compound	symmetry	functional	result
TaNi2Te3	P2_1/m, No. 11	r²SCAN+rVV10	states at the Fermi level per eV per atom of its element (Ni 3d) 0.50; states at the Fermi level per eV per atom of its element (Ta 5d) 0.41; states at the Fermi level per eV per atom of its element (Te 5s) 0.006; states at the Fermi level per eV per atom of its element (Te 5p) 0.24
La2Pd3GaSn4	P-4m2, No. 115	r2SCAN	states at the Fermi level per eV per atom of its element (Sn 5p) 0.30
Y11Rh4Zn9	Cmmm, No. 65	r2SCAN	states at the Fermi level per eV per atom of its element (Y 4d) 0.76; states at the Fermi level per eV per atom of its element (Rh 4d) 0.23; states at the Fermi level per eV per atom of its element (Zn 3d) 0.012
Pd3VTe8	C2/m	r²SCAN+rVV10	states at the Fermi level per eV per atom of its element (Pd 4d) 0.21; states at the Fermi level per eV per atom of its element (V 3d) 1.41; states at the Fermi level per eV per atom of its element (Te 5s) 0.022; states at the Fermi level per eV per atom of its element (Te 5p) 0.41